| formula | method | remark | result |
|---|---|---|---|
| amorphous Hf45Zr28Si17Y10 oxide | r²SCAN | a learned potential made the glass | static dielectric constant 17.2 |
| a-Ge–Te–S (39 at.% Ge, 50 at.% Te and 11 at.% S) | r2SCAN+rVV10 | a learned potential made the glass | mass per unit volume 5.100 g/cm3; modulus of elasticity in tension 23.7 GPa; mean coordination 2.80; average bond length 2.607 angstrom; per-atom formation energy 0.00277 eV atom⁻¹ |
| a-GaSiSnOx (Ga:Si:Sn = 49:29:22) | r2SCAN with HSE06's shift | a learned potential made the glass | n (λ = 633 nm) 1.796 |
| amorphous Ge19As17Se64 | r²SCAN | a learned potential made the glass | static dielectric constant 8.71 |
| amorphous Si73B27 oxynitride with 49% N | r2SCAN+rVV10 | a learned potential made the glass | mass per unit volume 2.403 g/cm3; modulus of elasticity in tension 110 GPa; mean number of nearest neighbours around a cation 3.65; average bond length 1.630 angstrom; per-atom formation energy -1.84 eV atom⁻¹ |
| a-As–Se–S (47 at.% As, 25 at.% Se and 28 at.% S) | r2SCAN with HSE06's shift | a learned potential made the glass | n (λ = 1550 nm) 2.754 |
| a-Ge–As–Se (16 at.% Ge, 8 at.% As and 76 at.% Se) | r2SCAN with HSE06's shift | a learned potential made the glass | n (λ = 1550 nm) 2.536 |
| a-InHfAlOx (In:Hf:Al = 66:23:11) | r2SCAN with HSE06's shift | a learned potential made the glass | n (λ = 633 nm) 2.054 |